crystal & system & method & P–Zn nearest-neighbour bond length for charge -2 [angstrom] & off-centre displacement of the P atom at charge -2 [angstrom] & P–Zn nearest-neighbour bond length for charge -3 [angstrom] & off-centre displacement of the P atom at charge -3 [angstrom] \\
\hline
zinc-blende ZnTe & substitutional P on the Zn site (P_{Zn}) & HSE & 2.39 & 1.47 & 2.30 & 1.68 \\